Simulation summary

O₅V₂ in Cmcm
functional: r²SCAN+rVV10
calculated bandgap energy: 1.70 eV
lab value: O5V2 (Pmmn): band gap 2.2 eV (indirect)

ZrSnCl6 in P-31c
functional: r2SCAN meta-GGA
calculated bandgap energy: 2.98 eV